DFT results

[spin-polarised G₀W₀@r2SCAN] spinel ZFO, start: r²SCAN: lowest empty d level relative to the conduction band minimum (G0W0 on top of r²SCAN) = 0.00 eV